First-principles data

| crystal | symmetry | system | theory | lowest optical phonon at the zone centre (negative if imaginary) [cm⁻¹] |
|---|---|---|---|---|
| CSe2 | Pa-3, no. 205 | - | DFT-LDA | 26.16 |
| Pt2S2SeTe | Pm, no. 6 | shear strain of +2.25% between the [010] and [100] directions | rVV10 | 91.97 |